Computed values

- Ca2Pd3P3 in Immm: r²SCAN g(E_F) 0.26 per eV per atom
- ScMg6Ag in P-6m2: r²SCAN g(E_F) 0.47 per eV per atom
- Sr2CaSiO in P4/mmm: r²SCAN g(E_F) 0.009 per eV per atom
- Pd6In2P in P-62m: r²SCAN g(E_F) 0.33 per eV per atom